CdLiCsS₂ (P3m1, trigonal) / r2SCAN / static dielectric constant 9.0
SnPtNb (P6₃/mmc, hexagonal) / LDA / formation energy -0.38 eV per atom
YRh2Si2 (I4/mmm) / r2SCAN / density 7.18 g/cm³ / energy above competing phases -103 meV/atom / cohesive energy 6.06 eV/atom / states at Fermi level 0.45 per eV per atom
ScCuBe4 (Cmmm) / PBEsol / phonon-limited resistivity at 300 K 11.9 μΩ cm
Ir₂PaYGe₄ (Immm, orthorhombic) / r2SCAN / energy above competing phases -12 meV/atom / states at Fermi level 0.38 per eV per atom
FeSi-type AlPd / r2SCAN+rVV10 / formation energy -0.92 eV per atom; vs experiment: AlPd (phase not stated): formation enthalpy -180 kJ/mol, or -0.95 eV/atom
SrRu2P2 (I4/mmm) / r2SCAN / density 6.33 g/cm³ / energy above competing phases -221 meV/atom / states at Fermi level 0.31 per eV per atom
Bi2InTe4I (C2/m) / r2SCAN / density 6.79 g/cm³ / energy above competing phases 51 meV/atom / cohesive energy 2.49 eV/atom
AgRbTe (I4₁md, tetragonal) / r2SCAN+rVV10 / density 5.39 g/cm³ / energy above competing phases 34 meV/atom / cohesive energy 2.88 eV/atom
InBi₂LiTe₄ (R-3m, rhombohedral) / r2SCAN, of the electrons alone, at long wavelengths / birefringence 0.977 / refractive index 5.177
CaSb₂O₆ (P321, trigonal) / r2SCAN / magnetic moment 0.00 μB per atom
NbNiB2 (Pnma) / PBEsol / mean linear thermal expansion at 300 K in the full quasi-harmonic approximation by PBEsol 6.4 10⁻⁶/K / share of the other modes' expansion at 300 K that stiffening modes cancel, by PBEsol 0.0 %
BaIr2As2 (I4/mmm) / PBEsol with the coupling to phonons / Sommerfeld coefficient γ 11.47 mJ/(mol K²)
Al2VO4(PO4) (P1) / r2SCAN (remark: without LO-TO splitting) / highest zone-center phonon 1185 cm⁻¹
V₂Ta₂SrO₁₁ (Cm, monoclinic) / HSE06 / computed least direct gap 4.22 eV
Ba₂NCl (R-3m, rhombohedral) / an independent-particle absorption spectrum (r2SCAN+rVV10, shifted to HSE06's gap) / electronic permittivity by independent particles 4.69 / long-wave birefringence by independent particles 0.023 / long-wave refractive index by independent particles 2.17 / spread of the onset of absorption between polarisations 0.33 eV / computed height of the onset of absorption above the band gap 0.43 eV
Rh₃LuB₂ (P6/mmm, hexagonal) / PBE, from the Fermi surface / mean plasma frequency 4.74 eV
AuHf₂C (P6₃/mmc, hexagonal) / PBEsol / phonon-limited resistivity at 300 K along the best direction 30.38 μΩ cm / ratio of the highest to the lowest resistivity by direction 1.92 / phonon-limited resistivity at 77 K by Ziman's formula 6.90 μΩ cm / rise of the phonon-limited resistivity with temperature at 300 K 0.37 % per K / Drude lifetime of the electrons at 300 K 6.6 fs / plasma energy in PBEsol 4.51 eV
BaTeI (P2₁/c, monoclinic) / r2SCAN+rVV10 with independent particles and HSE06's gap, where absorption reaches 1 per μm (remark: by direct transitions alone, 0.45 eV above the indirect gap) / photon energy at which absorption reaches 1 per μm 1.71 eV
Pt₃IrSr₄ (P6₃/mmc, hexagonal) / r2SCAN+rVV10 / volume 27.1 Å³ per atom
Tl₂OHBr (P2₁/m, monoclinic) / G0W0 with spin-orbit coupling / computed band gap 2.91 eV
Si₇AsH₇ (Pm, monoclinic) / HSE06 / computed band gap 2.18 eV
LuZnF5 (Cm) / HSE06 / computed band gap 7.32 eV
Ti₃C₂As (P6₃/mmc, hexagonal) / PBEsol / coherence length without defects 45 nm / product of λ and the phonons' mean square energy 1019 meV² / spread of the superconducting gap over the Fermi surface 50 % / London penetration depth without defects 62 nm / logarithmic mean energy of the phonons that couple 28.2 meV